Calculations on a Hf substitutional on Sn in tetragonal rutile SnO<sub>2</sub> (defect charge q = 0, n<sub>def</sub> = 1 × 10^20 cm^-3, orientation-averaged) with HSE06 (partly with r²SCAN force constants) + T-matrix and Boltzmann transport (remark: the same calculation in r2SCAN missed its lab check) yield a relative reduction in κ<sub>ph</sub> (300 K) of 18 % and an additional thermal resistivity at 300 K of 4.6 m K/kW.
With PBEsol (partly with r²SCAN force constants) + T-matrix and Boltzmann transport, we obtain for a Pt substitutional in alpha-Ge (neutral defects at 1e20 cm⁻³) (remark: the same calculation in r2SCAN missed its lab check; rough, as its electronic state depends on the k-points; the host's gap nearly or wholly closes in this functional; rough, as an atom is too loosely held to be harmonic; the force constants are rough) a relative reduction in κ<sub>ph</sub> (300 K) of 73 % and an additional thermal resistivity at 300 K of 53 m K/kW.
With r²SCAN + T-matrix and Boltzmann transport, we obtain for an O interstitial in 3C-GaP (-2 charge state, 1 × 10²⁰ defects per cm³, excluding phonon scattering by free carriers) (remark: this method missed its lab check on dopants that give free carriers; the defect's scattering is probably a little low) a relative reduction in κ<sub>ph</sub> (300 K) of 62 % and an additional thermal resistivity at 300 K of 16 m K/kW.
Calculations on a Re substitutional on Al in α-Al<sub>2</sub>O<sub>3</sub> (orientation-averaged, defect charge +1, spin moment 3 μ<sub>B</sub>, concentration 1·10²⁰ cm⁻³, neglecting scattering by free electrons and holes) with r²SCAN + T-matrix and Boltzmann transport (remark: this method missed its lab check on dopants that give free carriers; the defect's scattering is probably a little low; leaves out scattering by the defect's spin or reorientation; may not be converged in the phonon mesh) yield a relative reduction in κ<sub>ph</sub> (300 K) of 35 % and an additional thermal resistivity at 300 K of 13 m K/kW.
Calculations on Mg on Zn's site in ZnInGaO4 (R3m) (ordered model, neutral, 1e20 defects/cm³, averaged over directions) with PBEsol (partly with r²SCAN force constants) + T-matrix and Boltzmann transport (remark: the same calculation in r2SCAN missed its lab check; the real, disordered material conducts heat much less well; probably a little high, from the phonon mesh) yield a relative reduction in κ<sub>ph</sub> (300 K) of 5.3 % and an additional thermal resistivity at 300 K of 2.4 m K/kW.
Calculations on a Nb substitutional on C in 3C-SiC (charge state +1, off-center Nb, free-carrier scattering neglected, defect concentration 1×10²⁰ cm⁻³) with HSE06 (partly with r²SCAN force constants) + T-matrix and Boltzmann transport (remark: the same calculation in r2SCAN missed its lab check on dopants that give free carriers; the defect's scattering is probably a little low; may not be converged in the phonon mesh; from a small supercell, whose images affect the defect strongly) yield a relative reduction in κ<sub>ph</sub> (300 K) of 69 % and an additional thermal resistivity at 300 K of 4.2 m K/kW.
With HSE06 (partly with r²SCAN force constants) + T-matrix and Boltzmann transport, we obtain for a Se substitutional on N in wurtzite AlN (P6<sub>3</sub>mc, hexagonal) (defect charge +1, conc. 1E20 cm-3, w/o free-carrier scattering, directional avg.) (remark: the same calculation in r2SCAN missed its lab check on dopants that give free carriers; the defect's scattering is probably a little low) a relative reduction in κ<sub>ph</sub> (300 K) of 61 % and an additional thermal resistivity at 300 K of 4.7 m K/kW.
Calculations on a Fe substitutional on In in c-In<sub>2</sub>O<sub>3</sub> (S<sub>6</sub> In site, q = 0, 5 unpaired spins, 1×10²⁰ defects/cm³) with r²SCAN + T-matrix and Boltzmann transport (remark: this method missed its lab check; leaves out scattering by the defect's spin or reorientation) yield a relative reduction in κ<sub>ph</sub> (300 K) of 3.0 % and an additional thermal resistivity at 300 K of 2.3 m K/kW.